Computed values

According to r²SCAN+D4, a sheet of GaIn3Se3S (Cm) (2 layers) has a directional harmonic mean hole mass ⟨1/m_h*⟩⁻¹ of 2.771 m_e. At the DFT (PBEsol) level, ZrHfSiO6 (P1) (remark: doubtful) shows a directional harmonic mean hole mass ⟨1/m_h*⟩⁻¹ of 3.722 m_e. At the r²SCAN+D3(BJ) level, Ga3Al3As2P4 (Cm) shows a directional harmonic mean hole mass ⟨1/m_h*⟩⁻¹ of 0.256 m_e. According to DFT-LDA, ZnMg3Hg2Cd2Se8 (Cm) has a directional harmonic mean hole mass ⟨1/m_h*⟩⁻¹ of 0.204 m_e. At the DFT (PBEsol) level, Na2O6IBr (P21) shows a directional harmonic mean hole mass ⟨1/m_h*⟩⁻¹ of 2.485 m_e and an enthalpy of mixing ΔH_mix from the P213 end members NaO3Br and NaO3I of 5.560 meV atom⁻¹. At the PW91 level, Ga5P4As (Imm2) shows a directional harmonic mean hole mass ⟨1/m_h*⟩⁻¹ of 0.188 m_e. At the DFT (PBE) level, HfSSe (Cm) shows a directional harmonic mean hole mass ⟨1/m_h*⟩⁻¹ of 0.571 m_e. At the PBE+D3(BJ) level, WSSe (P3m1) shows a directional harmonic mean hole mass ⟨1/m_h*⟩⁻¹ of 0.921 m_e. According to PBE+D4, K4Se5S (Cm) has a directional harmonic mean hole mass ⟨1/m_h*⟩⁻¹ of 1.673 m_e. According to DFT (PBE), ZrGe2O6 (C222) (remark: doubtful) has a directional harmonic mean hole mass ⟨1/m_h*⟩⁻¹ of 2.844 m_e. According to DFT (PBEsol), a sheet of BiSb3S2Te4 (remark: doubtful) has a directional harmonic mean hole mass ⟨1/m_h*⟩⁻¹ of 0.456 m_e. At the r2SCAN meta-GGA level, chalcopyrite silver gallium telluride shows a directional harmonic mean hole mass ⟨1/m_h*⟩⁻¹ of 0.168 m_e. At the DFT (PBE) level, TlCsClBr (P4mm) shows a directional harmonic mean hole mass ⟨1/m_h*⟩⁻¹ of 0.595 m_e, a Voigt–Reuss–Hill shear modulus of 4.56 GPa, an aggregate Young's modulus Y (VRH) of 12.01 GPa, a c11 of 20.63 GPa and a c12 of 12.82 GPa. At the r²SCAN+rVV10 level, a sheet of CdH2O2 (P-3m1) (1 layer) (remark: doubtful) shows a directional harmonic mean hole mass ⟨1/m_h*⟩⁻¹ of 1.277 m_e. According to r²SCAN+rVV10, InAlSc6Y2N10 (P1) has a directional harmonic mean hole mass ⟨1/m_h*⟩⁻¹ of 0.549 m_e. At the DFT-LDA level, Ge4SnSiN8 (P1) (remark: doubtful) shows a directional harmonic mean hole mass ⟨1/m_h*⟩⁻¹ of 1.387 m_e.